Simulation summary

## regular Si–N bond, near-interface, Si3N4 on Al0.25Ga0.75N polar faces, 1.1 Å into the amorphous Si3N4 from interface 2, the N face, (000-1), of Al0.25Ga0.75N against Si3N4, total charge 0, reaction: Si-N + H2O → Si-OH + H-N
HSE06 results
remark: one path at one site in one model; the bonds that change differ from those named; an end point may not be fully relaxed; may include a change elsewhere in the stack; more than one step, with one saddle converged; not checked against measurements
activation barrier in the forward direction: 1.85 eV

## an O vacancy near the interface of amorphous HfO2 on amorphous SiO2 (model 2), 5.3 Å into the amorphous SiO2 from interface 1, total charge 0, reaction: Si-Si + HF → Si-F + H-Si
HSE06 results
remark: one path at one site in one model; not checked against measurements
activation barrier in the forward direction: 1.29 eV
energy of the transition state relative to the final state: 3.27 eV
reaction energy, ΔE: -1.98 eV

## Ge dangling bond with three Ge back-bonds in the near-interface region of Ge(001) covered by GeO2, 0.9 Å into the Ge from interface 1, total charge 0, reaction: among the atoms of Ge• + NH3, a step that breaks Ge-Ge and N-H and forms Ge-H and Ge-N
HSE06 results
remark: one path at one site in one model; a more direct path may be much lower; an end point may not be fully relaxed; may include a change elsewhere in the stack; more than one step, with one saddle converged; not checked against measurements
activation barrier in the forward direction: 2.38 eV

## germanium dangling bond with two Si back-bonds and one Ge back-bond near the SiO2/Si0.25Ge0.75(001) interface, Si0.25Ge0.75 relaxed, 0.9 Å into the Si0.25Ge0.75 from interface 1, total charge 0, reaction: Ge• + HF → Ge-F + H
RPBE results
remark: one path at one site in one model; the released atom ends up bonded, not free; an end point may not be fully relaxed; not checked against measurements
activation barrier in the forward direction: 1.13 eV

## Si dangling bond with three Si back-bonds in the near-interface region of Si(001) covered by HfSiO4, 0.6 Å into the Si from interface 1, the upper (001) face of Si against HfSiO4, total charge 0, reaction: Si-H + H′2 → Si-H′ + HH′
r2SCAN+rVV10 results
remark: one path at one site in one model; the same calculation in HSE06 missed its lab check
activation barrier in the forward direction: 1.55 eV
energy of the transition state relative to the final state: 1.55 eV
reaction energy, ΔE: 0.00 eV

## SiO2 on Si0.75Ge0.25(001) strained to Si, Si dangling bond (backed by two Si and one Ge, a model of the Pb1 centre) near the interface, 1.0 Å into the Si0.75Ge0.25 from interface 1, total charge 0, reaction: Si-H → H in one of that atom's back bonds
r²SCAN results
remark: one path at one site in one model; the same calculation in HSE06 missed its lab check
activation barrier in the forward direction: 1.92 eV
energy of the transition state relative to the final state: 0.05 eV
reaction energy, ΔE: 1.86 eV

## regular O atom near the interface of SiO2 on 4H-SiC(1-100), 1.2 Å into the amorphous SiO2 from interface 2, total charge +1, reaction: H in a bond of the channel → H on the interface's O
HSE06 results
remark: one path at one site in one model; the bonds that change differ from those named; not checked against measurements
activation barrier in the forward direction: 0.84 eV
energy of the transition state relative to the final state: 1.99 eV
reaction energy, ΔE: -1.15 eV

## an O vacancy near the interface of Al2O3 on GaN(0001), 1.7 Å into the amorphous Al2O3 from interface 2, the N face, (000-1), of GaN against Al2O3, total charge +1, reaction: H in the O vacancy → the vacancy + H on a nearby anion
HSE06 results
remark: one path at one site in one model; an end point may not be fully relaxed; more than one step, with one saddle converged; not checked against measurements
activation barrier in the forward direction: 2.99 eV

## regular Ga–O bond, near-interface, Al2O3 on In0.5Ga0.5As(110), 0.0 Å into the amorphous Al2O3 from interface 1, the upper (110) face of In0.5Ga0.5As against Al2O3, total charge 0, reaction: Ga-O + H2 → Ga-H + H-O
HISS results
remark: one path at one site in one model; not checked against measurements
activation barrier in the forward direction: 0.63 eV
energy of the transition state relative to the final state: 0.43 eV
reaction energy, ΔE: 0.20 eV

## V_O near the a-La2O3/a-SiO2 interface, 5.9 Å into the amorphous SiO2 from interface 1, total charge 0, reaction: Si-Si + H2 → Si-H + H-Si
r²SCAN results
remark: one path at one site in one model; not checked against measurements
activation barrier in the forward direction: 1.95 eV
energy of the transition state relative to the final state: 2.62 eV
reaction energy, ΔE: -0.67 eV

## O vacancy close to the Si(001)/HfO2 interface, 6.5 Å into the amorphous HfO2 from interface 1, the upper (001) face of Si against HfO2, total charge 0, reaction: the O vacancy + H2 → 2 H on its cations
HISS results
remark: one path at one site in one model; the start was held apart, and is no minimum; the H2 is bound to the site; a doubtful saddle; no saddle lies above both ends; not checked against measurements
activation barrier in the forward direction: 0.00 eV

## a Si dangling bond (backed by three O) near the interface of SiO2 on Si(110), 4.3 Å into the amorphous SiO2 from interface 2, total charge 0, reaction: Si• + H2O → Si-OH + H
r2SCAN+rVV10 results
remark: one path at one site in one model; an end point may not be fully relaxed; the climb out of an intermediate well exceeds this barrier; more than one step, with one saddle converged; not checked against measurements
activation barrier in the forward direction: 0.13 eV

## O vacancy near the interface of amorphous HfO2 on single-layer MoS2, 3.1 Å into the amorphous HfO2 from interface 1, total charge +2, reaction: among the atoms of H in the O vacancy + H on a nearby anion, a step that breaks O-H and forms Hf-H, O-H and O-H
HISS results
remark: one path at one site in one model; a more direct path may be much lower; not checked against measurements
activation barrier in the forward direction: 1.89 eV
energy of the transition state relative to the final state: 1.52 eV

## an O vacancy near the interface of amorphous Al2O3 on β-Ga2O3(-201), 1.0 Å into the amorphous Al2O3 from interface 2, total charge 0, reaction: the O vacancy + H2 → 2 H on its cations
HISS results
remark: one path at one site in one model; not checked against measurements
activation barrier in the forward direction: 1.19 eV
energy of the transition state relative to the final state: 3.22 eV
reaction energy, ΔE: -2.03 eV

## a Si dangling bond (backed by one Ge, one O and one Si) near the interface of HfO2/SiO2 on Si0.5Ge0.5(001) strained to Si, 0.7 Å into the Si0.5Ge0.5 from interface 1, the upper (001) face of Si0.5Ge0.5 against SiO2, total charge 0, reaction: Si-H → H in one of that atom's back bonds
HSE06 results
remark: one path at one site in one model; this method missed its lab check
activation barrier in the forward direction: 2.19 eV

## an O vacancy near the interface of amorphous Al2O3 on amorphous SiO2, 0.9 Å into the amorphous SiO2 from interface 1, total charge 0, reaction: Si-Si + HF → Si-F + H-Si
r2SCAN+rVV10 results
remark: one path at one site in one model; not checked against measurements
activation barrier in the forward direction: 1.81 eV
energy of the transition state relative to the final state: 1.85 eV
reaction energy, ΔE: -0.05 eV

## Ge dangling bond with three Ge back-bonds in the near-interface region of Ge(001) covered by Al2O3, 0.6 Å into the Ge from interface 2, the lower (001) face of Ge against Al2O3, total charge 0, reaction: Ge-H → bare Ge + H in a nearby bond
RPBE results
remark: one path at one site in one model; not checked against measurements
activation barrier in the forward direction: 1.58 eV
energy of the transition state relative to the final state: 0.58 eV
reaction energy, ΔE: 1.00 eV

## near-interfacial oxygen vacancy in the Al2O3/Al0.25Ga0.75N(0001) system, 1.1 Å into the amorphous Al2O3 from interface 1, the Ga face, (0001), of Al0.25Ga0.75N against Al2O3, total charge 0, reaction: the O vacancy + H2 → 2 H on its cations
r2SCAN+rVV10 results
remark: one path at one site in one model; the start was held apart, and is no minimum; a doubtful saddle; no saddle lies above both ends; not checked against measurements
activation barrier in the forward direction: 0.00 eV

## O vacancy near the interface of amorphous SiO2 on single-layer MoS2, 2.5 Å into the amorphous SiO2 from interface 1, total charge 0, reaction: Si-Si + HCl → Si-Cl + H-Si
r2SCAN+rVV10 results
remark: one path at one site in one model; not checked against measurements
activation barrier in the forward direction: 0.83 eV
energy of the transition state relative to the final state: 2.91 eV
reaction energy, ΔE: -2.08 eV

## an O vacancy near the interface of SiO2 on the polar faces of Al0.25Ga0.75N, 5.9 Å into the amorphous SiO2 from interface 1, the metal face, (0001), of Al0.25Ga0.75N against SiO2, total charge 0, reaction: among the atoms of Si-Si + a free H atom, a step that forms Si-H
LC-ωPBE results
remark: one path at one site in one model; a more direct path may be much lower; the start was held apart, and is no minimum; a doubtful saddle; no saddle lies above both ends; not checked against measurements
activation barrier in the forward direction: 0.00 eV

## V_O near the a-HfO2/a-InGaZnO4 interface, 6.7 Å into the amorphous InGaZnO4 from interface 2, total charge +1, reaction: H in the O vacancy → the vacancy + H on a nearby anion
HISS results
remark: one path at one site in one model; a route with other bond changes is lower; not checked against measurements
activation barrier in the forward direction: 1.82 eV
energy of the transition state relative to the final state: 0.99 eV

## dangling bond on a Ga atom back-bonded to two Sb and one O, near the interface between Al2O3 and GaSb(001) terminated by Ga, 0.2 Å into the GaSb from interface 1, the upper cation-terminated (001) face of GaSb against Al2O3, total charge 0, reaction: Ga• + HF → Ga-F + H
HISS results
remark: one path at one site in one model; the released atom ends up bonded, not free; an end point may not be fully relaxed; more than one step, with one saddle converged; the path dips below its start; the reactants have a lower arrangement; not checked against measurements
activation barrier in the forward direction: 0.64 eV

## V_O near the a-ZrO2/a-Al2O3 interface, 0.9 Å into the amorphous Al2O3 from interface 1, total charge +2, reaction: H in the O vacancy + H on a nearby anion → the vacancy + H2
HISS results
remark: one path at one site in one model; an end point may not be fully relaxed; may include a change elsewhere in the stack; not checked against measurements
activation barrier in the forward direction: 0.92 eV

## intact Si-O bond near the Al2O3/4H-SiC interface on the (0001) face, 0.0 Å into the amorphous Al2O3 from interface 1, the Si face, (0001), of 4H-SiC against Al2O3, total charge 0, reaction: Si-O + H2 → Si-H + H-O
r2SCAN+rVV10 results
remark: one path at one site in one model; not checked against measurements
activation barrier in the forward direction: 2.44 eV
energy of the transition state relative to the final state: 1.16 eV
reaction energy, ΔE: 1.27 eV

## As–As bonded As dangling bond with two further Ga back-bonds, close to the Al2O3-on-As-terminated GaAs(001) interface, 1.2 Å into the GaAs from interface 1, the upper As-terminated (001) face of GaAs against Al2O3, total charge 0, reaction: As• + HF → As-F + H
r2SCAN+rVV10 results
remark: one path at one site in one model; the released atom ends up bonded, not free; an end point may not be fully relaxed; more than one step, with one saddle converged; the path dips below its start; not checked against measurements
activation barrier in the forward direction: 1.99 eV

## O vacancy near the HfO2/SiO2/Si0.75Ge0.25(001) interface (Si0.75Ge0.25 strained to Si), 0.3 Å into the Si0.75Ge0.25 from interface 1, the upper (001) face of Si0.75Ge0.25 against SiO2, total charge 0, reaction: Si-Si + H2S → Si-SH + H-Si
r2SCAN+rVV10 results
remark: one path at one site in one model; an end point may not be fully relaxed; more than one step, with one saddle converged; not checked against measurements
activation barrier in the forward direction: 1.67 eV

## near-interface O vacancy in a-SiO2/β-Ga2O3(-201), 5.1 Å into the amorphous SiO2 from interface 1, total charge 0, reaction: Si-Si + H2 → Si-H + H-Si
RPBE results
remark: one path at one site in one model; the reactants have a lower arrangement; not checked against measurements
activation barrier in the forward direction: 1.61 eV
reaction energy, ΔE: -0.75 eV

## dangling O bond (O bonded to only one Al) near the amorphous Al2O3/single-layer WSe2 interface, 1.1 Å into the amorphous Al2O3 from interface 2, total charge 0, reaction: O-H + H′2 → O-H′ + HH′
HSE06+D3(BJ) results
remark: one path at one site in one model; not checked against measurements
activation barrier in the forward direction: 1.79 eV
energy of the transition state relative to the final state: 1.79 eV
reaction energy, ΔE: 0.00 eV

## threefold-coordinated Ga atom with one dangling bond and three N neighbours, near the interface between HfO2 and GaN(0001), 0.7 Å into the GaN from interface 1, the Ga face, (0001), of GaN against HfO2, total charge 0, reaction: Ga-H → bare Ga + H on a nearby anion
r²SCAN results
remark: one path at one site in one model; not checked against measurements
activation barrier in the forward direction: 2.10 eV

## Ge dangling bond back-bonded to two Ge and one O near the SiO2/Ge(001) interface, 0.6 Å into the Ge from interface 1, total charge +1, reaction: Ge-H → bare Ge + H in a nearby bond
HISS results
remark: one path at one site in one model; a carrier stays in the bands, so the reacting atoms have another charge; not checked against measurements
activation barrier in the forward direction: 2.14 eV
energy of the transition state relative to the final state: 0.61 eV
reaction energy, ΔE: 1.53 eV